DFT results

ScHfTi<sub>2</sub>Sb<sub>2</sub> (space group I4mm, #107), Mo incorporated on the Ti sublattice, 1 out of 10; r2SCAN; lattice constant a: 3.998 Å; lattice constant c: 15.31 Å; mean distance from the doped site to its 8 nearest neighbours: 2.811 Å; change in volume per atom: -0.381 %
Pd2AuAg2In2 (space group C2/m), (110) surface, 11.3 Å film; MACE-MPA-0 (machine-learned potential); surface energy: 0.86 J/m²
Hf<sub>2</sub>Sb(001) (space group I4/mmm, #139), slab thickness = 18.9 Å; r2SCAN; density of states within about 0.2 eV of the Fermi level: 1.052 states/eV per atom
CsBrF6 (space group R-3m), I substituting for Br, 1 in 4; r2SCAN; lattice constant a: 5.757 Å; lattice constant c: 15.70 Å; mean distance from the doped site to its 6 nearest neighbours: 1.991 Å; change in volume per atom: 1.930 %
Ag<sub>3</sub>SbF<sub>12</sub> (space group P-1, #2), O incorporated on the F sublattice (site 2 of 6), 1 out of 24; PBEsol; substitution energy: 2.47 eV
ZrWMoS<sub>6</sub> (space group Cm, #8), 2D sheet, 1 layer thick; r2SCAN+rVV10; electron affinity: 5.94 eV
La<sub>5</sub>P<sub>4</sub>S (space group C2/m, #12), Se incorporated on the P sublattice (site 1 of 2), 1 out of 12; r2SCAN; substitution energy: -1.09 eV
EuIr<sub>2</sub>Si<sub>2</sub>(100) (space group I4/mmm, #139), slab thickness = 6.1 Å; PBEsol; mean distance to the nearest neighbour: 2.509 Å; distance between the film's outermost nuclei: 4.334 Å; shortest distance between two atoms: 2.332 Å
Cu<sub>2</sub>ZnBr<sub>4</sub>(101) (space group I-42m, #121), slab thickness = 10.0 Å; HSEsol; calculated band gap: 3.18 eV
W<sub>3</sub>Se<sub>2</sub>Te<sub>4</sub> (space group P3m1, #156), N incorporated on the Se sublattice (site 2 of 2), 1 out of 8; r2SCAN+rVV10 (remark: doubtful: the moment doesn't fit the electron count, so bands are partly filled on this k-mesh); net spin moment of the cell: 0.717 μB; largest spin moment on one atom: 0.101 μB
Pd<sub>4</sub>AgO<sub>8</sub>(110) (space group C2/m, #12), slab thickness = 15.6 Å; PBEsol; calculated band gap: 0.00 eV
Y<sub>3</sub>LaO<sub>6</sub> (space group R-3, #148); PBEsol; energy of formation: -3.54 eV per atom
Ga<sub>6</sub>PAs<sub>5</sub> (space group R3, #146), neutral P on the As site (site 1 of 3), 24-atom simulation cell; GW (G0W0@r2SCAN); calculated widest gap near the Fermi level: 1.641 eV; calculated gap between filled and empty levels: 1.641 eV
CaMgGa<sub>2</sub>Al, (100) slab, ca. 11 Å thick, outermost aluminum exchanged for tin; LDA; work function: 4.11 eV
Ag<sub>3</sub>VSe<sub>4</sub> (space group P-43m, #215); HSE06 (remark: doubtful: two programs disagree under PBEsol); volume: 30.5 Å³ per atom
B11 TiAu, W incorporated on the Au sublattice, 1 out of 16; PBEsol; substitution energy: 2.40 eV